Calculated properties

When ZrO2:Al,Si (P21/c monoclinic), Al on 12.5% and Si on 6.25% of cation sites, compensating vacancies on 3.12% of O sites (stress-free, one quasi-random Zr26Al4Si2O62 cell) is calculated with LDA (remark: not checked against measurements), the mean electronic dielectric constant is 4.92. When tetragonal (P42/nmc) HfO2:Gd with Gd at a cation-site fraction of 6.25% and compensating V_O at an O-site fraction of 1.56% (clamped to the polar phase's (001) plane at -2% biaxial strain, in its own lowest orientation, one quasi-random Hf30Gd2O63 cell) is calculated with r²SCAN (remark: not checked against measurements), the mean electronic dielectric constant is 4.72. When tetragonal (P42/nmc) HfO2 with Y on 6.25% of the cation sites, Si on 3.12% of the cation sites and compensating vacancies on 1.56% of the O sites (stress-free, one quasi-random Hf29Y2SiO63 cell) is calculated with r²SCAN+rVV10 (remark: not checked against measurements), the mean electronic dielectric constant is 4.66. We ran LDA on o-HfO2 (Pca21) with 6.25 cation % Al filled layer by layer into adjacent cation planes stacked along [001] and compensating vacancies at 1.56% of the O positions (stress-free, Hf30Al2O63 cell) (remark: not checked against measurements) and found that its mean electronic dielectric constant is 5.04. We ran PBEsol on Hf0.5Zr0.5O2 with the monoclinic P21/c structure, Co acceptors on 9.38% of the cation sublattice, O-site vacancies (4.69%) providing charge compensation (stress-free, one quasi-random Zr15Hf14Co3O61 cell) (remark: not checked against measurements) and found that its mean electronic dielectric constant is 5.20. We ran r²SCAN+rVV10 on monoclinic HfO2 (P21/c) alloyed with Sc and P at 9.38% and 9.38% of the metal sites, respectively (stress-free, one quasi-random Hf26Sc3P3O64 cell) (remark: not checked against measurements) and found that its mean electronic dielectric constant is 4.41. When tetragonal (P42/nmc) ZrO2:Mn with Mn at a cation-site fraction of 3.12% and compensating V_O at an O-site fraction of 1.56% (stress-free, one quasi-random Zr31MnO63 cell) is calculated with PBEsol (remark: not checked against measurements), the mean electronic dielectric constant is 5.59. We ran r²SCAN+rVV10 on monoclinic (P21/c) HfO2 with Zr on 50% of the cation sites, with the dopants filling adjacent cation planes in turn, normal to the polar phase's b axis (stress-free, Hf16Zr16O64 cell) (remark: not checked against measurements) and found that its mean electronic dielectric constant is 4.74. We ran PBEsol on tetragonal (P42/nmc) HfO2 with Al on 12.5% of the cation sites and compensating vacancies on 3.12% of the O sites (clamped to the polar phase's (111) plane at 0% biaxial strain, in its own lowest orientation, one quasi-random Hf28Al4O62 cell) (remark: not checked against measurements; the tetragonal cell is distorted, and is tetragonal only on average) and found that its mean electronic dielectric constant is 4.84. We ran PBEsol on Hf0.5Zr0.5O2 in the tetragonal P42/nmc phase with 6.25% titanium substitution on the cation sublattice (clamped to the polar phase's (001) plane at -1% biaxial strain, in its own lowest orientation, one quasi-random Hf15Zr15Ti2O64 cell) (remark: not checked against measurements; the tetragonal cell is distorted, and is tetragonal only on average) and found that its mean electronic dielectric constant is 5.43. When P42/nmc tetragonal HfO2:(Al,F), Al on 3.12% of cation sites, F on 1.56% of anion sites (stress-free, one quasi-random Hf31AlO63F cell) is calculated with r²SCAN+rVV10 (remark: not checked against measurements; the tetragonal cell is distorted, and is tetragonal only on average; the atoms moved further after the cell was relaxed, which leaves some stress), the mean electronic dielectric constant is 4.64. We ran PBEsol on tetragonal (P42/nmc) HfO2:Be with Be at a cation-site fraction of 3.12% and compensating V_O at an O-site fraction of 1.56% (stress-free, one quasi-random Hf31BeO63 cell) (remark: not checked against measurements; the tetragonal cell is distorted, and is tetragonal only on average; the cell is held, and may deform if free) and found that its mean electronic dielectric constant is 5.05.